Computed values

At the rev-vdW-DF2 level, NiAl2 [P-3m1, trigonal] (-2.4% [0001] uniaxial strain, lateral dimensions fixed) shows a density of states within about 0.2 eV of the Fermi level of 0.409 states/eV per atom. At the DFT (r2SCAN) level, Ti4NbN5 [R-3m] (+1.5% uniaxial strain along [11-20]) shows a density of states within about 0.2 eV of the Fermi level of 0.409 states/eV per atom.